Calculated properties

Task: estimate the HSE12s result for the (110) facet of Pt<sub>4</sub>RhV<sub>5</sub> (No. 123) (3.8 Å slab) (remark: doubtful: it includes the strain energy of another functional's geometry).
Answer: surface energy 2.69 J/m²